DFT results

| Formula | Symmetry | Case | Method | Result |
|---|---|---|---|---|
| HfTi2NbO8 | Cmmm | - | CHGNet 0.3.0 (machine-learned potential) | frequency of the lowest Γ-point optical mode (negative values denote imaginary frequencies) 55.11 cm-1 |
| ordered Pt3In0.5Al0.5 | P4/mmm | at 1.5 GPa | PBEsol | average volume per atom 15 Å³/atom |
| ordered CdS0.5Se0.5 | P3m1 | P3m1-ordered, unlike-pair fraction 50% | PBEsol | relative energy taking the P3m1 atomic ordering with 33% unlike-species pairs as zero 0.290 meV/atom |
| CaPbZr2S6 | Pmm2 | - | PET-MAD-S 1.6 (machine-learned potential) | ΔH_f -1.6 eV per atom |